Calculated properties

orthorhombic TiOBr in Pmmn, freestanding sheet, 1L nanosheet / SevenNet-0 (machine-learned potential) (remark: doubtful: it includes the strain energy of another functional's geometry) / formation energy -2.22 eV per atom
CaIn2Si2 in P4mm, La substituting for Ca, 16.7% La / optB88-vdW / density of states within about 0.4 eV of the Fermi level 0.237 states/eV per atom
rhombohedral SnMgCS in R3m, (11-20) face, 3.8 Å thin film / PBE+D3 / ionization energy 5.23 eV
LiNO3 in R-3c, #167 / DFT (PBE) (remark: doubtful: it includes the strain energy of another functional's geometry) / formation energy -0.95 eV per atom; vs observed: formation enthalpy -482.3 kJ/mol (trigonal, 298 K)
3R-MoS<sub>2</sub> in R3m, freestanding sheet, 1L nanosheet / HSE06@PBE / electron affinity 3.66 eV; vs observed: MoS2 (P63/mmc): electron affinity 4 eV
akimotoite (MgSiO<sub>3</sub>), (0001) face, 13.7 Å thin film / RPBE+D3 (remark: doubtful: it includes the strain energy of another functional's geometry) / surface energy 1.49 J/m²
rhombohedral thallium yttrium sulfide TlYS<sub>2</sub> in R-3m, (11-20) face, 4.0 Å thin film / vdW-DF-C09 / surface energy 0.75 J/m²
tetragonal tin lead oxide SnPb<sub>3</sub>O<sub>4</sub> in I4mm / rev-vdW-DF2 / volume 19.8 Å³ per atom
orthorhombic Cd<sub>3</sub>SeTe<sub>2</sub> in Imm2, (100) face, 6.8 Å thin film / HSE06@PBE / calculated band gap 2.24 eV
monoclinic indium gallium phosphide In<sub>5</sub>Ga<sub>2</sub>P<sub>7</sub> in Cm, lead on the indium site (Pb<sub>In</sub>) (site 3 of 3), 1 of 10 replaced / PET-OMat-S (machine-learned potential) / substitution energy 1.30 eV
alpha-Ga2O3 in R-3c, (0001) surface, 9.0 Å film / PET-OMat-S (machine-learned potential) / surface energy 0.91 J/m²
fluorite-type PtAl2 in Fm-3m / DFT (PBEsol) / density of states within about 0.4 eV of the Fermi level 0.390 states/eV per atom
Be2YNbSi2 in P-3m1 / RPBE / density of states within about 0.4 eV of the Fermi level 0.249 states/eV per atom
monoclinic magnesium cadmium zinc oxide MgCdZnO<sub>3</sub> in Cm, neutral vacant cadmium site (Va<sub>Cd</sub>) (site 2 of 2), 36-atom host supercell / PBE+D3 / net spin moment of the cell 1.999 μB / largest spin moment on one atom 0.383 μB
ScAl3N4 in P3m1, (11-20) surface, 4.8 Å film / DFT (PBEsol) / calculated band gap 1.93 eV
beta-Si<sub>3</sub>N<sub>4</sub>, neutral nitrogen antisite on the silicon site (N<sub>Si</sub>), 28-atom supercell, N-rich conditions / PET-OMat-S (machine-learned potential) / formation energy 7.03 eV